DFT results

When Co4Ni5 (I4/mmm) is calculated with r²SCAN+rVV10 (remark: doubtful: it includes the strain energy of another functional's geometry), the energy of formation is -0.01 eV/atom.
When a neutral Zn-site vacancy (site 1 of 3) in Pt2Cu3Zn3 (Pmmm) (32-atom cell, μi = μi(pure element)) is calculated with SOGGA11 (remark: doubtful: it includes the strain energy of another functional's geometry), the defect formation energy is 1.12 eV.
When Li substituting for Ge (3-fold site) in a sheet of Ge2SeTe (25% Li) is calculated with LAK (remark: doubtful), the work function is 4.67 eV.
When substitutional Ta on the W site in WCo5 (P-62m) (site fraction 1/6) is calculated with PBEsol, the substitution energy is -0.44 eV.
We ran r²SCAN on NdAl2Ge2 (P-3m1) and found that its net moment is 0.72 μB/atom.
When BaTiBi3 (P6_3/mmc) is calculated with HSE06 (remark: doubtful: it includes the strain energy of another functional's geometry), the energy of formation is -0.51 eV/atom.
We ran HSE06 on Na substituting for Mo (6-fold site) in β′-MoO3 (P21/c) (1 in 8) (remark: doubtful: the cell isn't fully relaxed) and found that its calculated widest gap near the Fermi level is 2.411 eV, its calculated gap between filled and empty levels is 2.411 eV, its net spin moment of the cell is 3 μB and its largest spin moment on one atom is 1.440 μB. In the lab, undoped MoO3 (Pnma) shows an optical gap of 3.05 eV.
We ran r²SCAN on a neutral Li interstitial in CsLaPbF6 (P3) (27-atom cell, μi = μi(pure element)) and found that its defect formation energy is 0.01 eV.
When the (110) surface of IrAu8 (I4/mmm) (6.1 Å film) is calculated with LDA (remark: doubtful: it includes the strain energy of another functional's geometry), the surface energy is 1.76 J/m2.
We ran PBEsol on Cd2Zn5S5Se2 (R3m) and found that its energy of formation is -0.71 eV/atom.
We ran HSE06 on Pb4SnS5 (C2/m) and found that its shortest distance between two atoms is 2.929 Å.
When substitutional P on the Te site (site 1 of 3) in Ga4Al4Te3Se5 (P3m1) (site fraction 1/9) is calculated with r²SCAN+rVV10 (remark: doubtful: it includes the strain energy of another functional's geometry), the substitution energy is 0.98 eV.